DFT results

crystal & case & method & remark & lowest principal static dielectric constant & intermediate principal value of the static permittivity tensor & largest eigenvalue of the static dielectric tensor \\
\hline
Al-substituted rutile TiO$_2$ with interstitial hydrogen (8-f.u. supercell, 1 Al_Ti, 1 H_i) & (101) film with in-plane lattice fixed to RuO$_2$, most favorable arrangement found, P1 symmetry, in the ideal rutile frame, one domain, fixed-cell response at 0 K & r2SCAN+rVV10 with PBEsol's Born charges and ε∞ & this method missed its lab check; for one orientation of the dopants; undoped rutile TiO2 comes out much too soft & 65.4 & 116 & 127 \\
perovskite (BaTiO$_3$)_8 cell with 1 Ba missing and Nb occupying 2 of the Ti positions & lowest-energy ordering found, stress-free Cm structure, pseudocubic setting with a ≤ b ≤ c, clamped single-domain response at 0 K & r2SCAN+rVV10 with PBEsol's Born charges and ε∞ & this method missed its lab check; the cell is polar, so this may be a frozen ferroelectric's response & 50.1 & 55.7 & 141 \\
Sr$_2$TiO$_4$ in the Ruddlesden-Popper structure with 2 substitutional Ba on the Sr sublattice per 4-formula-unit cell & lowest arrangement found, stress-free, space group Pmma, the ideal Ruddlesden-Popper cell's axes a ≤ b, single domain at 0 K and fixed strain & PBEsol & the same calculation in r2SCAN+rVV10 missed its lab check & 21.4 & 135 & 149 \\
TiO$_2$ in the anatase structure with Ti-site substitution of 2 Si per 8 f.u. & single SQS, relaxed to zero stress, space group C2/m, ideal anatase axes with a ≤ b, single domain at 0 K and constant strain & PBEsol & the same calculation in r2SCAN+rVV10 missed its lab check & 22.8 & 34.2 & 35.7 \\
Pb-substituted rutile TiO$_2$ with interstitial hydrogen (8-f.u. supercell, 1 Pb_Ti, 2 H_i) & Cm symmetry, lowest in energy of the configurations tested, zero-stress cell, axes as in ideal rutile (a ≤ b), single domain at constant strain and 0 K & PBEsol & the same calculation in r2SCAN+rVV10 missed its lab check; undoped rutile TiO2 comes out much too soft & 17.3 & 40.8 & 65.7 \\
rutile-type TiO$_2$ with 1 In and 1 V substituted on the Ti sublattice per 8-formula-unit cell & most stable of the configurations considered, sp. gr. P1, a ≤ b (ideal rutile axes), single domain at 0 K, cell fixed at its stress-free shape and volume & r2SCAN+rVV10 with PBEsol's Born charges and ε∞ & this method missed its lab check; the cell is polar, so this may be a frozen ferroelectric's response; undoped rutile TiO2 comes out much too soft & 49.5 & 61.5 & 70.6 \\
rutile TiO2 with 2 Al for Ti and 1 O vacancy in 16 formula units & lowest arrangement found, (100) film at +2% biaxial strain, space group P1, the ideal rutile cell's axes, single domain at 0 K and fixed strain & r2SCAN+rVV10 with PBEsol's Born charges and ε∞ & this method missed its lab check; the rutile cell can't hold a distortion that may lower it; the cell is polar, so this may be a frozen ferroelectric's response; undoped rutile TiO2 comes out much too soft & 69.7 & 105 & 128 \\
(110)-oriented SrTiO$_3$/BaTiO$_3$ perovskite superlattice & 2 and 2 cation planes in turn, stress-free, space group Pc, pseudocubic axes a ≤ b, single domain at 0 K and fixed strain & r2SCAN+rVV10 with PBEsol's Born charges and ε∞ & this method missed its lab check; the cell is polar, so this may be a frozen ferroelectric's response; omits the quantum motion that keeps real SrTiO3 non-polar & 57.0 & 101 & 172 \\
rutile phase of TiO$_2$ & (111) film at +3% biaxial strain, space group Cc, the ideal rutile cell's axes a ≤ b, single domain at 0 K and fixed strain & r2SCAN+rVV10 with PBEsol's Born charges and ε∞ & this method missed its lab check; functionals disagree on how polar it is; the cell is polar, so this may be a frozen ferroelectric's response; undoped rutile TiO2 comes out much too soft & 129 & 149 & 360 \\
perovskite phase of NdAlO$_3$ & T = 0 K, single domain, constant-strain conditions, stress-free R$\bar{3}$c geometry, pseudo-cubic c ≥ b ≥ a & LDA & functionals give different space groups & 19.2 & 19.2 & 29.6 \\
aluminum-doped TiO$_2$ anatase (2 Al in place of titanium and 1 vacant oxygen site in 8 formula units) & single SQS, relaxed to zero stress, space group P$\bar{1}$, ideal anatase axes with a ≤ b, single domain at 0 K and constant strain & PBEsol & the same calculation in r2SCAN+rVV10 missed its lab check; the anatase cell is partly reconstructed & 14.4 & 19.7 & 24.0 \\
TiO$_2$ in the anatase structure with Ti-site substitution of 6 Sn per 8 f.u. & single SQS, relaxed to zero stress, space group C2/m, ideal anatase axes with a ≤ b, single domain at 0 K and constant strain & PBEsol & the same calculation in r2SCAN+rVV10 missed its lab check & 10.8 & 14.7 & 16.0 \\
perovskite phase of BaTiO$_3$ & (001)-oriented film under 0% biaxial strain, space group R3m, pseudocubic axes with a ≤ b, single domain, 0 K, constant strain & PBEsol & the same calculation in r2SCAN+rVV10 missed its lab check; the cell is polar, so this may be a frozen ferroelectric's response & 34.3 & 66.4 & 68.9 \\
TiO$_2$ (rutile phase, 8-f.u. supercell, 1 Ti replaced with C) & stress-free, space group Cm, the ideal rutile cell's axes a ≤ b, single domain at 0 K and fixed strain & r2SCAN+rVV10 with PBEsol's Born charges and ε∞ & this method missed its lab check; the cell is polar, so this may be a frozen ferroelectric's response; undoped rutile TiO2 comes out much too soft & 55.9 & 75.9 & 93.3 \\
rutile phase of TiO$_2$ & (110) film strained 25% of the way to the lattice of WO2, space group Imma, the ideal rutile cell's axes a ≤ b, single domain at 0 K and fixed strain & r2SCAN+rVV10 with PBEsol's Born charges and ε∞ & this method missed its lab check; undoped rutile TiO2 comes out much too soft & 137 & 151 & 233 \\
perovskite CaZrO3 & (110) film at 0% biaxial strain, space group P-1, pseudocubic axes a ≤ b, single domain at 0 K and fixed strain & r2SCAN+rVV10 with PBEsol's Born charges and ε∞ & not checked against measurements & 28.5 & 30.5 & 56.6 \\